Compound, Method, Remark, Reaction energy (each species adsorbed separately) [eV]
the reaction HF* → F* + H* on Ru(0001), RPBE//rev-vdW-DF2, not checked against measurements, -0.57
reaction MoCp2Cl2* + Al(CH3)2* → MoCp2Cl* + Al(CH3)2Cl* on Mo(110), rev-vdW-DF2, this method puts whole depositions too far uphill, -2.86